crystal; symmetry; case; functional; remark; result; experiment
W-Pd compound WPd₄; I4/m, no. 87; -; PBEsol; -; density of states N(E) averaged over approximately EF ± 0.4 eV 0.695 states/eV per atom; -
IrPt3B8; Fmm2; -; RPA@r²SCAN; doubtful: the cell and its end members may not have kept one structure; mixing enthalpy with respect to Pmmn IrB₂ and Pmmn PtB₂ 8.832 meV/atom; -
calcium manganese tungsten oxide (Ca₂MnWO₆); P2₁/c, no. 14; neutral oxygen self-interstitial, 40-atom supercell, referenced to the pure elements; HSE06; "not the ground state; doubtful: it includes the strain energy of another functional's geometry"; formation energy E_f 1.32 eV; -
cadmium mercury zinc selenide (CdHg₂Zn₂Se₅); Imm2, no. 44; (0 1 0) surface plane, thickness t = 4.2 Å; PET-MAD-S 1.6 (machine-learned potential); -; surface energy σ 0.27 J m-2; -
magnesium lanthanum iridium silicide (MgLaIrSi₂); I-4m2, no. 119; (1 0 0) surface plane, thickness t = 6.2 Å; N12; -; workfunction 3.49 eV; -
Mg₂O₄Si; P-3m1, no. 164; rhenium atom occupying a magnesium lattice site (site 1 of 2), 1 of 8 replaced; rMGGAC; -; "calculated width of the largest electronic gap close to EF 3.223 eV; calculated HOMO-LUMO gap 0.633 eV"; undoped Mg2O4Si (forsterite, olivine, Pnma): band gap = 8.8 eV (approximate)
zirconium titanium selenide (ZrTiSe₄); P2/m, no. 10; ruthenium atom occupying a titanium lattice site, 1 of 4 replaced; r²SCAN+rVV10; -; substitution energy E_sub 3.56 eV; -
SeTeZn₂; P3m1, no. 156; bismuth atom occupying a tellurium lattice site (site 4 of 4), 1 of 12 replaced; HSE06; -; calculated HOMO-LUMO gap 0.000 eV; -
titanium tantalum silicide (Ti₅Ta₅Si₆); Amm2, no. 38; neutral vacancy on the tantalum sublattice (next to 5 Si, 4 Ta and 6 Ti), 32-atom simulation cell; PBEsol; -; density of states N(E) averaged over approximately EF ± 0.4 eV 0.684 states/eV per atom; -
Mg-Zr compound MgZr; P4/nmm, no. 129; (0 0 1) surface plane, thickness t = 9.5 Å; r2SCAN; -; "nearest-neighbor distance averaged over all atoms 3.103 Å; slab thickness d between the centres of the outermost atoms 6.929 Å; shortest nearest-neighbor distance 3.103 Å"; -
F₂OV; Cc, no. 9; -; PBEsol; -; "lattice parameter a 9.163 Å; b 5.247 Å; lattice parameter c 5.247 Å"; -
magnesium silver titanium selenide (MgAg₂TiSe₄); I-4, no. 82; neutral vacancy on the selenium sublattice, 32-atom simulation cell; HSE06; -; "calculated width of the largest electronic gap close to EF 2.057 eV; calculated HOMO-LUMO gap 2.057 eV"; -
Au-Sn compound Au₈Sn; I4/mmm, no. 139; (1 0 0) surface plane, thickness t = 8.8 Å; HSE06; doubtful: it includes the strain energy of another functional's geometry; surface energy σ 0.88 J m-2; -
palladium tin germanide (Pd₅SnGe); P4/mmm, no. 123; -; optPBE-vdW; -; density of states N(E) averaged over approximately EF ± 0.4 eV 0.220 states/eV per atom; -
Rh3NiGa2; P-3m1; (11-20) surface, 4.2 Å film; HSE06; -; calculated Eg 0.00 eV; -
Ni2Zn3Ge; Fd-3m; Pt substituting for Ni, 1 in 8; HSE06; -; substitution energy E_sub -0.49 eV; -